First-principles data

At the r2SCAN meta-GGA level, the (100) face of CaNiGe (P4/nmm) (top layer CaNiGe, then CaNiGe) shows an outward relaxation of surface Ca atoms relative to the slab center of 0.16 angstrom, an outward relaxation of surface Ni atoms relative to the slab center of -0.29 angstrom and an outward relaxation of surface Ge atoms relative to the slab center of 0.04 angstrom.
At the r2SCAN meta-GGA level, the (312) face of Ba$_4$SrF$_{10}$ (I4/m) (top layer Ba$_4$SrF$_{10}$, then Ba$_4$SrF$_{10}$) shows an outward relaxation of surface F atoms relative to the slab center of -0.07 angstrom, an outward relaxation of surface Ba atoms relative to the slab center of -0.11 angstrom and an outward relaxation of surface Sr atoms relative to the slab center of -0.29 angstrom.
At the r2SCAN meta-GGA level, the (010) surface of NaHoGeO4 (Pnma) (ending in half a plane of Na over O) shows an outward relaxation of surface Na atoms relative to the slab center of 0.11 angstrom.
At the r2SCAN meta-GGA level, the (110) face of BaCuSi (P2$_1$3) (top layer a half layer of Ba, then BaCuSi) shows an outward relaxation of surface Ba atoms relative to the slab center of -0.13 angstrom.